Simulation summary

[HSE06 ΔSCF on r²SCAN+rVV10 geometries] hydroxylated wz-ZnO(0001) (5.6 μ-OH nm⁻²), surface Zn atom (bonded to 3 O, and to I of the adsorbate; 1.4 Å below the adsorbate-free surface's top heavy atom) beside the adsorbed product of the step O-H* + SnI4 → O-SnI3* + HI, adsorbate coverage of 0.92 per nm² (remark: its lab check passed, but had no case like this; the slab has an unscreened polarization field; the slab's own field lowers the top's lines by roughly 0.2 eV against the substrate's; its calibration, in a metal, may not carry over; the product may have lower forms): core-level Zn 2p3/2 binding energy (from the vacuum level of the adsorbate-free surface, calibrated to one measured line) = 1024.39 eV